[r²SCAN] U2RuPt3Si4 (P-4m2, No. 115): mean Bader charge on uranium atoms = 1.69 e, mean Bader charge on ruthenium atoms = -0.76 e, mean Bader charge on platinum atoms = -2.01 e, mean Bader charge on silicon atoms = 0.85 e
[r²SCAN] ScB12C2 (Imma, No. 74): mean Bader charge on scandium atoms = 1.60 e, mean Bader charge on boron atoms = 0.16 e, mean Bader charge on carbon atoms = -1.75 e
[r²SCAN] Mg4PdAg2In (R-3m, No. 166): mean Bader charge on magnesium atoms = 1.55 e, mean Bader charge on palladium atoms = -2.06 e, mean Bader charge on silver atoms = -1.40 e, mean Bader charge on indium atoms = -1.35 e
[r²SCAN] W2Rh5Pt5 (C2/m, No. 12): mean Bader charge on tungsten atoms = 1.34 e, mean Bader charge on rhodium atoms = -0.07 e, mean Bader charge on platinum atoms = -0.47 e
[r²SCAN] Li2HgGeO4 (I-42m, No. 121): mean Bader charge on lithium atoms = 0.90 e, mean Bader charge on mercury atoms = 0.99 e, mean Bader charge on germanium atoms = 2.41 e, mean Bader charge on oxygen atoms = -1.30 e
[r2SCAN+rVV10] PtAlSe4 (P2/m, No. 10): mean Bader charge on platinum atoms = 0.18 e, mean Bader charge on aluminum atoms = 2.21 e, mean Bader charge on selenium atoms = -0.60 e
[r²SCAN] double perovskite Ba2HoNbO6: mean Bader charge on barium atoms = 1.59 e, mean Bader charge on holmium atoms = 2.16 e, mean Bader charge on niobium atoms = 2.87 e, mean Bader charge on oxygen atoms = -1.37 e
[r2SCAN+rVV10] RbTlGeI4 (I4mm, No. 107): mean Bader charge on rubidium atoms = 0.85 e, mean Bader charge on thallium atoms = 0.67 e, mean Bader charge on germanium atoms = 0.73 e, mean Bader charge on iodine atoms = -0.56 e